Cs3IrF6(010) slab (C2/m), 9.6 Å thick film
functional: PBEsol
specific surface energy: 0.3 J m⁻²

NbW2Mo4(100) slab (I4mm), 4.7 Å thick film
functional: PET-OMAD-S (machine-learned potential)
remark: doubtful: the cell's symmetry or starting geometry may have kept it from a lower structure
specific surface energy: 3.7 J m⁻²

BaMgCu2 (R-3m), (11-20) surface, 6.8 Å film
functional: PBEsol
specific surface energy: 0.8 J m⁻²

YFeSi(100) slab (P4/nmm), 10.0 Å thick film
functional: PET-OMat-S (machine-learned potential)
specific surface energy: 1.6 J m⁻²

Cd2SnGeAs4(100) slab (I-4), 15.1 Å thick film
functional: PET-OMAD-S (machine-learned potential)
specific surface energy: 0.6 J m⁻²

MnFeGe (Pmmn), (010) surface, 3.8 Å film
functional: SevenNet-l3i5 (machine-learned potential)
specific surface energy: 1.4 J m⁻²

LaY5Sb6 (C2/m), (010) surface, 13.1 Å film
functional: PET-MAD-S 1.6 (machine-learned potential)
specific surface energy: 1.1 J m⁻²

K4H3F(100) slab (I4/mmm), 8.2 Å thick film
functional: r2SCAN
specific surface energy: 0.2 J m⁻²